Computed values

* NaMgAs (P4/nmm), -2.25% biaxial strain in the (001) plane: GW (G0W0 from PBE) computed E_gap 1.76 eV
* antifluorite potassium telluride, at 4 GPa: LDA computed E_gap 2.49 eV
* InZnKH6 (No. 187): r2SCAN computed E_gap 1.88 eV
* Al2MgSiO6 (No. 164), +1.5% biaxial strain in the (0001) plane: r2SCAN0 computed E_gap 3.87 eV
* SnHfSr2O6 (No. 225): r2SCAN computed E_gap 4.90 eV
* Al6ZnSiN8 (No. 6), +0.75% biaxial strain in the (010) plane: HSE06@PBE computed E_gap 4.78 eV
* SnCdCu2Te4 (No. 121), +2.4% biaxial strain in the (001) plane: HSE06 computed E_gap 0.59 eV
* ordered Ge0.1875Si0.8125 (No. 8), +1.6% biaxial strain in the (001) plane, other dimensions held: HSE06@PBE computed E_gap 1.04 eV
* hexagonal InGaO3 (P63/mmc), +1.5% uniaxial strain along [0001]: PBE0@PBE computed E_gap 3.83 eV [measured: unstrained InGaO3 (β-Ga2O3 type, C2/m): band gap 3.3 eV (approximate)]
* Ta2ZrC3 (No. 164), +2.4% biaxial strain in the (0001) plane: PBEsol computed E_gap 0.00 eV
* AuAsF4 (No. 65), on the lattice of AuSbF4: HSE06@PBE computed E_gap 1.87 eV
* cubic perovskite rubidium manganese fluoride, +3% uniaxial strain along [110]: LDA computed E_gap 2.26 eV